Computed values

Within r²SCAN, Ba3PaZr2O9 (barium protactinium zirconium oxide) in No. 164 is found to have a formation enthalpy of -3.54 eV/atom.